Within GGA-PBEsol, nickel is found to have a net magnetic moment of 0.66 μB/atom. As measured, it has a saturation moment per atom of 0.616 μB (fcc, ground state, T = 0).
Co3Te4 (space group Fd-3m) (+3% biaxial strain in the (001) plane, other dimensions held) was studied in GGA-PBE, where its net magnetic moment equals 0.10 μB/atom.
Within DFT-LDA, Fe4Co3Pd (space group Im-3m) (+3.6% shear strain between [001] and [110]) is found to have a net magnetic moment of 2.06 μB/atom.
Within revTPSS, D022 VPd3 (remark: not the ground state) is found to have a net magnetic moment of 0.13 μB/atom.
Within DFT-LDA, MnCoS2 (space group R-3m) (+1% uniaxial strain along [0001]) is found to have a net magnetic moment of 1.08 μB/atom.
HfVO4 (space group I-4m2) was studied in PBE+U, where its net magnetic moment equals 0.17 μB/atom.
K2NiSn2O6 (space group C2221) was studied in PBE+U, where its net magnetic moment equals 0.18 μB/atom.
scandium chromite (space group Pnma) was studied in PBE+U, where its net magnetic moment equals 0.60 μB/atom.
MoCrB4 (space group P6/mmm) (+2.25% uniaxial strain along [1-100]) was studied in WC, where its net magnetic moment equals 0.00 μB/atom.
Within GGA-PBE, barium manganese arsenide (space group I4/mmm) (remark: not the ground state) is found to have a net magnetic moment of 0.71 μB/atom.
GdIn3 (space group Pm-3m) was studied in GGA-PBEsol, where its net magnetic moment equals 1.74 μB/atom.
Within GGA-PBEsol, lacunar spinel Mo4GaSe8 (+1.6% biaxial strain in the (001) plane, other dimensions held) (remark: doubtful: the smearing may have much effect on the result) is found to have a net magnetic moment of 0.07 μB/atom.
Within rSCAN, Hf2Cr3CN4 (space group R-3m) is found to have a net magnetic moment of 0.86 μB/atom.
CoCu2 (space group I4/mmm) (+2% biaxial strain in the (110) plane, other dimensions held) was studied in WC, where its net magnetic moment equals 0.54 μB/atom.
Fe5Co2Ni3 (space group P4/mmm) (+1.12% shear strain between [001] and [110]) was studied in GGA-PBEsol, where its net magnetic moment equals 1.74 μB/atom.
Within GGA-PBEsol, La2MnSnO6 (space group C2/m) (+2% uniaxial strain along [100]) is found to have a net magnetic moment of 0.50 μB/atom.
Sr2Cu3O4Br2 (space group I4/mmm) (+0.5% uniaxial strain along [001]) was studied in vdW-DF, where its net magnetic moment equals 0.00 μB/atom.
Within GGA-PBE, CFTS (space group Fmm2) is found to have a net magnetic moment of 0.00 μB/atom.
Within r²SCAN, Cu2SbFe3O8 (space group R-3m) is found to have a net magnetic moment of 0.00 μB/atom.
Hf4NiAs (space group P4/mcc) was studied in GGA-PBE, where its net magnetic moment equals 0.00 μB/atom.
Within WC, MnVAs2 (space group P-3m1) is found to have a net magnetic moment of 0.69 μB/atom.
BaMnGe (space group P4/nmm) (-2.4% biaxial strain in the (001) plane, other dimensions held) was studied in vdW-DF-cx, where its net magnetic moment equals 0.00 μB/atom.
SnVGe2 (space group P-4m2) (on the lattice of SnSiGe2) was studied in GGA-PBEsol, where its net magnetic moment equals 0.22 μB/atom.
Within r²SCAN, Sr2TiRuO6 (space group P4/mmm) (-1.2% biaxial strain in the (100) plane) is found to have a net magnetic moment of 0.20 μB/atom.
Mn3Sn (space group P63/mmc) was studied in r²SCAN, where its net magnetic moment equals 2.30 μB/atom.
Within LAK, SrLaFeTiO6 (space group F-43m) (-1.5% uniaxial strain along [111]) is found to have a net magnetic moment of 0.24 μB/atom.
CuSeO4 (space group Cmcm) was studied in BLYP, where its net magnetic moment equals 0.17 μB/atom.
Mg8FeCoO10 (space group Cm) was studied in PBE+U, where its net magnetic moment equals 0.35 μB/atom.
V2Ag9Al3 (space group P-3m1) was studied in GGA-PBE, where its net magnetic moment equals 0.47 μB/atom.
Within GGA-PBE, KYCu2O4 (space group Amm2) (remark: doubtful) is found to have a net magnetic moment of 0.04 μB/atom.
Fe3Ge (space group Pm-3m) was studied in WC, where its net magnetic moment equals 1.56 μB/atom. In experiments on it, the saturation moment per atom is 1.65 μB (cubic).
Within revPBE, a free-standing 2D crystal of nickel(II) oxide (+1.6% uniaxial strain in its plane, at right angles to a shortest lattice vector) is found to have a net magnetic moment of 0.60 μB/atom.